First-principles data

formula  space group  functional  effective mass of electrons [m0]
ordered Hg0.25Zn0.75Se  Pmm2  r²SCAN+rVV10  0.10
Ra2PbO4  I4/mmm  DFT-r2SCAN  0.40